With DD-PBE0 + transition-state theory with r2SCAN prefactors, we obtain for H interstitial in amorphous InGaZnO₄ (168-atom model no. 3) (remark: a learned potential made the glass; the activation energy is too high, to judge by measurements) an activation energy of the defect's diffusivity (charge +1, 100 to 400 °C) of 1.59 eV and a log10 of the diffusivity's Arrhenius prefactor in cm²/s (charge +1, 100 to 400 °C) of -1.3.